Simulation summary

rev-vdW-DF2 gives Nb(CH₃)₂(ads) → Nb(CH₂)(CH₃)(ads) + H(ads) on Si-terminated NbSi₂(10-12) (remark: this method puts whole depositions too far uphill; a bond is so stretched that an adsorbate may be little more than its pieces) a reaction energy with each species adsorbed separately of -0.23 eV.
rev-vdW-DF2 predicts that CH₃I(ads) → CH₃(ads) + I(ads) on Si-terminated CoSi₂(111) (remark: not checked against measurements) has a reaction energy with each species adsorbed separately of -1.49 eV.
r2SCAN+rVV10//rev-vdW-DF2 gives the dissociation of adsorbed PF₂O into adsorbed PFO and F on Rh(211) (remark: not checked against measurements; the slab's lower magnetic state isn't used) a reaction energy with each species adsorbed separately of -0.10 eV.
optB88-vdW//r2SCAN+rVV10 predicts that the reaction Ge-H* + Si2H6 → Ge-SiH2(SiH3)* + H2 on H-covered Si₀.₅Ge₀.₅(100)-(2×1) in which both atoms of every dimer carry one H each (1.22 nm² surface unit cell) (remark: not checked against measurements; one random arrangement of the alloy) has an energy of the adsorbed products relative to the separated reactants of -0.62 eV, a reaction energy between isolated reactants and isolated products of -0.58 eV and a product desorption energy of 0.04 eV.